Simulation summary

Compound  Symmetry  Functional  Result  expt.
niobium  Im3̄m  revPBE+D3  effective isotropic shear modulus μ 32.4 GPa; aggregate Young's modulus 91.8 GPa; polycrystalline Poisson's ratio ν 0.419; elastic stiffness c11 274 GPa; elastic stiffness c12 145 GPa; elastic stiffness c13 145 GPa  shear modulus 37.5 GPa (bcc, polycrystal, 298 K), Young's modulus 104 GPa (bcc), Poisson's ratio 0.397 (bcc, 298 K), C11 246.5 GPa (bcc, single crystal, 300 K, adiabatic), C12 129 GPa (bcc)
L12 FePt3  Pm-3m  BEEF-vdW  spin moment of iron 3.40 μB; spin moment of platinum 0.17 μB  ordered moment 3.3 μB (Cu3Au type, for Fe, atomically ordered, neutron diffraction)